With LDA on r2SCAN+rVV10 geometries, we obtain for a free-standing (111) film of 6 cation layers cut from monoclinic (P21/c) Hf0.5Zr0.5O2 (Hf and Zr in alternate planes, bare, doped with 1 Ti for Hf per 49 Å² cell, dopants in the outermost cation layer) (remark: the same calculation in r2SCAN+rVV10 missed its lab check) a segregation energy from the film's middle (negative if favorable) of -0.376 eV per Ti.